Simulation summary

ZnMnSe2 (R3m)
functional: DFT (r2SCAN)
m$_h$* (ab plane): 1.3 m0
hole effective mass along c: 0.47 m0